Calculated properties

Compound & Symmetry & Method & Remark & Highest optical phonon frequency at Γ [cm^-1] \\
\hline
BaCaAsI & #25 & PET-OMAD-S (machine-learned potential) & without LO-TO splitting & 233 \\